ωB97X-D3(BJ) gives gaseous c-Si6H12⁺ (doublet, cation of: cyclohexasilane) a lowest net Hirshfeld charge on any SiH2 fragment of 0.10 e, a maximum Hirshfeld group charge q_max(SiH2) of 0.25 e, a lowest net spin Nα − Nβ on one SiH2 group (Hirshfeld partitioning) of 0.01 and a max Hirshfeld ρ_spin on one SiH2 group of 0.34.